Computed values

U2Ga3Al (P-6m2)
functional: r2SCAN, from the optical spectrum
plasma energy of the free electrons: 2.37 eV

orthorhombic ZnInAsSe (Pmn2<sub>1</sub>, No. 31), carriers: holes
functional: hybrid DFT (HSE06)
hole mass in HSE06, in the lightest direction: 0.14 mₑ
hole mass in HSE06, in the heaviest direction: 26.12 mₑ
assured density-of-states mass of the holes in HSE06: 0.75 mₑ
complexity factor of the holes in HSE06: 4.1
assured complexity factor of the holes in HSE06: 3.4
least vertical distance from the holes' band to the next, near its edge, in HSE06: 0.17 eV

AgCuGa2Se4 (I-4)
functional: DFT (r2SCAN)
density: 5.58 g/cm³
energy above competing phases: 11 meV/atom
cohesive energy: 3.37 eV/atom

tetragonal Cd<sub>2</sub>OS (I-42d, No. 122)
functional: DFT (r2SCAN)
volume: 20 Å³ per atom